## AsGaO3 (Cm)
r2SCAN + SOC results
valence-band spin-splitting energy: 0.00 meV
conduction-band spin splitting: 0.00 meV

## AgCuHgSiSe4 (I-4)
r2SCAN results
electron DOS effective mass: 0.057 m_0
effective density of states in the conduction band at 300 K: 3.4e+17 cm^-3
E_CB2 − E_CB1: 2.04 eV
m_h*: 0.81 m_0
hole DOS effective mass: 1.6 m_0
effective density of states at the valence band edge at 300 K: 5.2e+19 cm^-3

## Ag5SbSe4 (Cmc2_1)
r2SCAN results
electron effective mass along the a axis: 0.13 m_0
effective electron mass in the c direction: 0.14 m_0
b-axis electron effective mass: 0.28 m_0

## AsLa6P2Sb3 (C2/m)
r2SCAN+rVV10 results
average QTAIM atomic volume of La: 23.5 Å3
average QTAIM atomic volume of Sb: 43.0 Å3
average QTAIM atomic volume of As: 36.5 Å3
average QTAIM atomic volume of P: 34.9 Å3

## Ga6La2Ni3 (P-62m)
r2SCAN results
hyperbolic bandwidth: 0.00 eV
mean imaginary part of the interband dielectric function from 800 to 2500 nm: 52

## La3Sn4Sr2 (P2_1/c)
r2SCAN results
unsigned on-site spin magnetic moment (La, w/ SOC): 0.11 μ_B
total spin magnetization with SOC: 0.94 μB per formula unit

## Ga2Nb2Sc (P4/mbm)
r2SCAN results
local magnetic moment on Sc: 0.14 μ_B
local magnetic moment on Nb: 0.15 μ_B

## ThPt3Si (I4mm)
r2SCAN results
reflectivity (450 nm): 46 %
reflectivity (550 nm): 45 %
reflectivity (633 nm): 41 %
reflectivity (650 nm): 46 %

## Bi17W3O33 (P1)
r2SCAN+U shifted to the HSE06 gap results
RI at 589 nm (vibration direction 28° from a): 2.33
n(589 nm) at 36° from c: 2.65
n(589 nm) at 60° from c: 2.68

## Ca3Na2O16Si6 (P-1)
r2SCAN results
conduction-band effective mass at 17° from [111]: 0.51 m_0
conduction-band effective mass at 19° from the a axis: 0.54 m_0
electron effective mass at 21° from the c axis: 0.56 m_0

## C2H16B9N (P2_1)
r2SCAN+rVV10 results
mean atoms-in-molecules (AIM) charge on C: 0.54 e
mean atoms-in-molecules (AIM) charge on H: -0.46 e
mean atoms-in-molecules (AIM) charge on B: 0.88 e
mean atoms-in-molecules (AIM) charge on N: -1.61 e

## GeInMg4Pt2 (P-6m2)
r2SCAN results
number of electrons in occupied 5d states per Pt atom: 9.2
occupied Pt 5d band centre relative to E_F: -3.81 eV
number of electrons in occupied 5s states per In atom: 1.4
occupied In 5s band centre relative to E_F: -6.19 eV
number of electrons in occupied 5p states per In atom: 3.0
occupied In 5p band centre relative to E_F: -3.09 eV

## Y2NiRuO6 (P21/c)
r2SCAN+U results
bulk/shear modulus ratio: 2.62
longitudinal wave speed c_L: 6.70 km s⁻¹
v_t: 3.37 km s⁻¹
average acoustic velocity: 3.78 km s⁻¹
Debye temp.: 502 K
κ_min: 1.5 W m-1 K-1

## BCsO3Sn (P2_13)
r2SCAN results
bulk/shear modulus ratio: 3.56
longitudinal wave speed c_L: 2.84 km s⁻¹
v_t: 1.28 km s⁻¹
average acoustic velocity: 1.45 km s⁻¹
Debye temp.: 156 K
κ_min: 0.39 W m-1 K-1

## Ni2SnTi (Cmcm)
r2SCAN results
d_NN(Ni–Ti): 2.48 Å
d_NN(Ni–Sn): 2.68 Å

## AuPO4 (I-4)
r2SCAN results
m_e*: 3.80 m_0

## BaF6NiSr (P-31c)
r2SCAN+U results
barium electric field gradient (V_zz): -1.24 ×10²¹ V/m²
Ba quadrupolar asymmetry parameter η_Q: 0.00
absolute value of the nuclear quadrupole coupling constant of barium: 7.07 MHz
highest nuclear quadrupole resonance frequency of barium: 3.53 MHz
strontium electric field gradient (V_zz): 7.40 ×10²¹ V/m²
Sr quadrupolar asymmetry parameter η_Q: 0.00

## C3Hf4Pd (R-3m)
r2SCAN results
heat of formation: -0.95 eV/atom

## As2S3Sc6Te (C2/m)
r2SCAN results
arsenic electric field gradient (V_zz): 0.61 ×10²¹ V/m²
As quadrupolar asymmetry parameter η_Q: 0.84
absolute value of the nuclear quadrupole coupling constant of arsenic: 4.61 MHz
highest nuclear quadrupole resonance frequency of arsenic: 2.56 MHz
tellurium electric field gradient (V_zz): 2.43 ×10²¹ V/m²
Te quadrupolar asymmetry parameter η_Q: 0.83

## wurtz-stannite Cu2MnS4Si
r2SCAN results
number of electrons in occupied 3d states per Cu atom: 9.8
barycentre of the filled part of the Cu 3d band referenced to the valence band edge E_v: -1.72 eV
number of electrons in occupied 3d states per Mn atom: 5.3
barycentre of the filled part of the Mn 3d band referenced to the valence band edge E_v: -3.21 eV
number of electrons in occupied 3p states per Si atom: 2.2
number of electrons in occupied 3p states per S atom: 4.9

## TeS2 (Pbcn)
r2SCAN+rVV10 results
slope of E_g versus pressure: -186 meV/GPa
calculated ∂E_g/∂(ln V): 3.05 eV
calculated rate of change of the minimum vertical gap with the natural logarithm of volume: 3.05 eV
K: 16.4 GPa

## AlAu4LaMg2 (R-3m)
r2SCAN results
ρλ along the worst axis: 20.6 ×10⁻¹⁶ Ω m²

## MgCuSn (P-62m)
r2SCAN results
volume-normalized absorption cross section of a small nanosphere in water (400–700 nm): 9.9 μm²/μm³
volume-normalized absorption cross section of a small nanosphere in water (700–1350 nm): 3.4 μm²/μm³

## Sr2In2O5 (C2/m)
GW (G0W0 from r2SCAN) results
calculated min. direct gap: 3.84 eV
renormalisation factor Z at the valence-band maximum: 0.76
quasiparticle residue at the bottom of the conduction band: 0.83
calculated E_g^SOC: 3.46 eV
calculated minimum vertical band gap in the presence of SOC: 3.84 eV